Computed values

Compound	Space group	System	Method	Remark	Result
monoclinic (P21/c) HfO2 with Ni on 3.12% of the cation sites and compensating vacancies on 1.56% of the O sites	-	stress-free, one quasi-random Hf31NiO63 cell	r²SCAN+rVV10	-	mean static permittivity (at fixed strain) 17.3; lowest principal static permittivity (at fixed strain) 14.1; middle principal static permittivity (at fixed strain) 18.5; highest principal static permittivity (at fixed strain) 19.2
a-HfO2 (6.7 OH/nm²)	-	trimethylamine adsorbed, cell footprint 1.19 nm²	r²SCAN+rVV10	one patch of a glass that a learned potential made	shortest distance from the molecule's N to the surface's Hf 2.56 Å; net Bader charge of the adsorbed molecule 0.04 e
bare Ru(10-10)	-	reaction MoO2Cl2 → MoO2Cl* + Cl*, 0.92 nm² cell	rev-vdW-DF2//r²SCAN+rVV10	not checked against measurements; its electronic state is in doubt; r2SCAN+rVV10's magnetism here may be an artefact; the path is probably at a poor site	reaction energy (from the separated reactants to the adsorbed products) -4.05 eV
free-standing α-PbO2-type (Pbcn) TiO2(001) slab with 4 cation layers	-	bare slab, Miller indices for a 4.5 × 5.5 × 4.9 Å cell	one-shot HSE06 on r²SCAN+rVV10 orbitals and geometries	not checked against measurements; one-shot gaps come out too wide in this compound; the k-mesh can miss a band edge	electron affinity (mean of both faces) 3.46 eV; calculated band gap (counting any surface states) 4.54 eV
adsorbed RuO4 on alpha-cristobalite SiO2(101), 4.9 single SiOH/nm²	-	molecularly adsorbed at 0.61 per nm²	RPA+rSE@PBEsol//r²SCAN+rVV10	not checked against measurements	adsorption energy (negative if bound) -0.43 eV
Mo2SbS2	P2_1/m	DFT-r2SCAN optimised structure, b0 < a0 < c0	r²SCAN with spin–orbit coupling + Boltzmann transport with a constant relaxation time	the same calculation in r2SCAN missed its lab check on Hall coefficients for a constant mean free path; so anisotropic that a polycrystal's value can lie far from the mean	ordinary weak-field Hall coefficient at 295 K (negative if electron-like) (averaged over directions) 1.89 ×10⁻¹⁰ m³/C
SiCl4 on a single free h-BN sheet	-	molecularly adsorbed at 0.74 per nm²	HSE06-D3//r²SCAN+rVV10	not checked against measurements	adsorption energy (negative if bound) -0.44 eV
AlSb	F-43m	arsenic-for-aluminum substitution, N_defect = 1E+20 cm-3, zero defect charge	HSE06 (partly with r²SCAN force constants) + T-matrix and Boltzmann transport	the same calculation in r2SCAN missed its lab check; from a small supercell, whose images affect the defect strongly	mean phonon-defect scattering rate from the mass change alone (0.5 THz) 0.010 ns⁻¹; mean phonon-defect scattering rate from the mass change alone (1 THz) 0.23 ns⁻¹; mean phonon-defect scattering rate from the mass change alone (1.5 THz) 3.2 ns⁻¹; mean phonon-defect scattering rate from the mass change alone (2 THz) 13 ns⁻¹; mean phonon-defect scattering rate from the mass change alone (3 THz) 7.8 ns⁻¹
gaseous HfFCl2	-	name: dichlorofluorohafnium	ωB97X-D3(BJ)	-	harmonic wavenumber (mode 1 of 6 in ascending order) 56 cm-1; harmonic wavenumber (mode 2 of 6 in ascending order) 84 cm-1; harmonic wavenumber (mode 3 of 6 in ascending order) 130 cm-1; harmonic wavenumber (mode 4 of 6 in ascending order) 379 cm-1; harmonic wavenumber (mode 5 of 6 in ascending order) 395 cm-1; harmonic wavenumber (mode 6 of 6 in ascending order) 650 cm-1
low-density a-InGaZnO4 (ρ = 5.24 g/cm³)	-	O atom (bonded to 3 In; to 3 In and 1 Zn without the defect; 3.31 Å from the defect) at an O vacancy holding one H (charge +1; as H on metal; the missing O was bonded to 2 Ga and 1 Zn; nearest metals Ga at 1.8 Å, Ga at 2.1 Å, Zn at 2.7 Å, In at 3.6 Å and In at 3.9 Å)	r²SCAN	such values missed their lab check; a learned potential made the glass	quadrupole coupling C_Q of ¹⁷O 4.95 MHz; field-gradient asymmetry η 0.62
SiN adsorbed on Si-terminated MnP-type RhSi(011) (axes b < a < c)	-	-	rev-vdW-DF2	this method missed its lab check	formation energy (against NH3(g), SiH4(g) and H2(g)) 0.15 eV
clean Si(001)-(2×1) with one Ga substituted at the closest like top-layer site that is not bonded to the reaction site	-	reaction Si2H6(g) → Si2H5* + H* (dissociative adsorption) at the two atoms of one dimer (bare Si and bare Si), cell cross-section 2.36 nm² parallel to the surface	RPBE//r²SCAN+rVV10	r2SCAN+rVV10 missed its lab check on barriers	activation barrier (from the adsorbed state) 0.23 eV; transition-state energy (relative to the separated reactants) 0.35 eV; reverse barrier 1.98 eV; overall barrier (largest rise from any state to a later one) 0.35 eV
wet-etch step in which HCl in water breaks the In-As bond of the InAs cluster model In(OH)2(H2O)-AsH2	-	3 extra explicit H2O, [preassociated etchant] = 1 M, via initial coordination of the entering group to the metal	ωB97M-V/SMD//B3LYP-D4	this method missed its lab check; includes the metal's uptake of water; the metal may hold too few waters	Gibbs energy of the reactant complex relative to the separated reactants (25 °C) -55.3 kJ/mol; Gibbs energy of the first transition state relative to the separated reactants (In-Cl forms, 25 °C) -39.1 kJ/mol; Gibbs energy of the first intermediate relative to the separated reactants (with the bond whole and a new group other than water on the metal, 25 °C) -75.8 kJ/mol; Gibbs energy of the second transition state relative to the separated reactants (H transfer, 25 °C) 26.5 kJ/mol; Gibbs energy of the second intermediate relative to the separated reactants (with the bond whole and a new group other than water on the metal, 25 °C) -25.0 kJ/mol; Gibbs energy of the third transition state relative to the separated reactants (In-As breaks, 25 °C) -12.4 kJ/mol
clean (110) facet of Mo	-	reaction Ru(EtCp)2 → C14H17Ru* + H* (by C-H scission; Ru(EtCp)2 = bis(ethylcyclopentadienyl)ruthenium) at a full inhibitor layer of bis(dimethylamino)dimethylsilane (bound by SiMe2(NMe2)2 → SiC6H17N2* + ½ H2; 2.0 per nm²), cell footprint 1.54 nm²	r²SCAN+rVV10	an unconfirmed saddle; the inhibitors move aside, over an unknown barrier	reacting C-H distance at the transition state 1.40 Å; reacting H-Mo distance at the transition state 1.84 Å; reacting C-Mo distance at the transition state 2.50 Å
Mo2N	I41/amd	free-standing 0.8 nm diameter [100] nanowire, 18 atoms per repeat, as Mo12N6	RPBE on rescaled r²SCAN geometries	this method missed its lab check on elements' work functions; partly reconstructed from the ideal cut	work function 3.78 eV
ion-pair production in the gas phase (e + SF4Cl → SF4⁺ + Cl⁻ + e)	-	-	B2GP-PLYP-D3(BJ)//ωB97X-D3(BJ)	not checked against measurements	thermochemical threshold energy at 0 K 8.35 eV
gas-phase dissociation SiCl3(OSiMe3) → SiCl2(OSiMe3) + Cl	-	-	r²SCAN-D4//ωB97X-D3(BJ)	not checked against measurements	bond dissociation energy at 0 K 4.70 eV
gas-phase ion-pair formation e⁻ + InMe2F → InMeF⁺ + CH3⁻ + e⁻	-	-	PBE0-D3(BJ)//ωB97X-D3(BJ)	not checked against measurements	thermochemical threshold energy at 0 K 9.81 eV
Zr2Be17	R-3m	geometry optimized at the r²SCAN level	HSE06 + Boltzmann transport with a constant mean free path	not checked against measurements	transverse orbital magnetoresistance Δρ/ρ (averaged over three axes, with field times mean free path at 100 T nm) 3.3 %; transverse orbital magnetoresistance Δρ/ρ (averaged over three axes, with field times mean free path at 1000 T nm) 66 %; longitudinal orbital magnetoresistance Δρ/ρ (averaged over three axes, with field times mean free path at 100 T nm) 1.9 %; longitudinal orbital magnetoresistance Δρ/ρ (averaged over three axes, with field times mean free path at 1000 T nm) 30 %
bare InAs(110) surface	-	reaction P (adatom) + As (top layer) → P (top layer) + As (adatom) (an adatom's exchange into the top layer), cell cross-section 1.57 nm² parallel to the surface	r²SCAN+rVV10	not checked against measurements	reaction energy 0.00 eV
Zr3Al	Pm-3m	zirconium self-interstitial	RPBE	not checked against measurements; its lowest form is Zr on Al's site plus Al interstitial	effective formation energy (stoichiometric crystal at 300 °C) 3.97 eV; binding energy (positive if they attract) (Zr on Al's site and Al interstitial) 0.51 eV
MnP-type NiSi	Pnma	Pd on Ni's site	PBEsol	not checked against measurements	change in formation energy at a hydrostatic volume change of -1.5% 106 meV; change in formation energy at a hydrostatic volume change of +1.5% -101 meV; change in formation energy at -2% biaxial strain in the (001) plane 140 meV; change in formation energy at +2% biaxial strain in the (001) plane -124 meV; change in formation energy at -1% strain under uniaxial stress along [100] 30 meV; change in formation energy at +1% strain under uniaxial stress along [100] -29 meV
NiAl	Pm-3m	Br bound to the Al vacancy	RPBE on rescaled r²SCAN geometries	not checked against measurements; the small cell strains the interstitial, raising its energy; the lone vacancy reconstructs, with one Ni atom moved from its own site to a site of Al	log10 of the vacancies per host atom needed to trap half of the Br (100 °C) -67.7; log10 of the vacancies per host atom needed to trap half of the Br (400 °C) -37.3; log10 of the vacancies per host atom needed to trap half of the Br (800 °C) -23.2
4H-SiC	-	interstitial boron, μ_tot(q = +2) = 1 μB, μ_tot(q = +1) = 0 μB	HISS	other motions may carry the capture; such barriers missed their lab check, and real ones can be far lower	Marcus capture barrier (electron capture at charge +2) 0.64 eV
MoBr3(ads) on Mo3Si(110) with Si termination	-	-	detailed balance with unit sticking on RPBE//rev-vdW-DF2	the same calculation in rev-vdW-DF2 missed its lab check on binding energies	log10 of the desorption rate constant in s⁻¹ (200 °C) -10.3; log10 of the desorption rate constant in s⁻¹ (300 °C) -5.3; log10 of the desorption rate constant in s⁻¹ (400 °C) -1.9
bare W(110)	-	methoxytrimethylsilane adsorbed, 1.13 nm² cell	transition-state theory on rev-vdW-DF2//r²SCAN+rVV10	this method missed its lab check on desorption	Arrhenius activation energy of molecular desorption (250 °C) 0.76 eV; log10 of the rate constant of molecular desorption in s⁻¹ (150 °C) 9.1; log10 of the rate constant of molecular desorption in s⁻¹ (250 °C) 10.9; log10 of the rate constant of molecular desorption in s⁻¹ (350 °C) 12.0; log10 of the rate constant of molecular desorption in s⁻¹ (450 °C) 12.8
ionizing electron–NiCl2(C2H4) collision producing NiCl2 + C2H4⁺ + 2e in the gas phase	-	-	B2GP-PLYP-D3(BJ)//ωB97X-D3(BJ)	not checked against measurements	thermochemical threshold energy at 0 K 10.89 eV
the reaction Ni(dmap)2* + O* → Ni(CH3N(CH2)CH2CH(CH3)O)(dmap)* + OH* on Ni(111)	-	dmap: 1-dimethylamino-2-propoxide	rev-vdW-DF2	-	C-H distance in the transition state (breaking bond) 1.51 Å; H-O distance in the transition state (forming bond) 1.19 Å; magnitude of the transition state's imaginary frequency (rigid slab) 1401 cm-1; net Bader charge on the adsorbate in the transition state -1.05 e; zero-point correction to the forward barrier -0.20 eV
intermediate species in the vapor-phase ligand exchange of Co(CH2CHCH2)(CO)3 with AlH3 producing CoH(CO)3 and AlH2(CH2CHCH2)	-	spin singlet, new bonds made and old ones not yet broken, off-path	ωB97X-V	-	Co-C distance (bond that the reaction breaks) 2.05 Å; Co-C Mayer bond order (bond that the reaction breaks) 0.89; Al-H distance (bond that the reaction breaks) 1.85 Å; Al-H Mayer bond order (bond that the reaction breaks) 0.38; Co-H distance (bond that the reaction forms) 1.53 Å; Co-H Mayer bond order (bond that the reaction forms) 0.51
the Σ35 (513)[11-2] symmetric tilt grain boundary in rock-salt HfN	-	-	r²SCAN + Landauer transport	this method missed its lab check on pure metals' clean boundaries; may not be converged	specific resistance 0.991 fΩ m²; mean electron reflection probability 53.2 %; Landauer conductance per area 0.5367 ×10¹⁵ S/m²
β-Si3N4(10-10) with 4.5 NH2 and 4.5 NH per nm²	-	recoil ejection of H from the surface, kick along the outward normal to the H atom, which has 1 H-N bond to the surface and is outermost, 1.32 nm² cell at 0 K, one trajectory after a recoil of 5.526 eV	r²SCAN molecular dynamics	-	gain in potential energy (at 1.73 fs) 1.51 eV; gain in potential energy (at 4 fs) 3.60 eV; gain in potential energy (at 8.28 fs) 4.67 eV; gain in potential energy (at 15.24 fs) 4.93 eV; gain in potential energy (at 22.51 fs) 4.92 eV; gain in potential energy (at 29.81 fs) 4.86 eV
Zn-Nb co-doped wurtzite GaN with 4.17% Zn and 2.08% Nb on the cation sites	-	fully relaxed, single Ga45Zn2NbN48 SQS	r²SCAN	not checked against measurements	static permittivity perpendicular to c (at fixed strain) 10.03; static permittivity along c (at fixed strain) 11.27